## amorphous InGaZnO4 of low density (4.75 g/cm³), Ga atom (bonded to 4 O at 1.81 to 1.89 Å) (the 4th highest in coupling of 4 such), defect-free, quenched sample 8
LAK on r²SCAN geometries results
remark: such values missed their lab check; a learned potential made the glass
nuclear quadrupole coupling constant C_Q of ⁷¹Ga: -13.9 MHz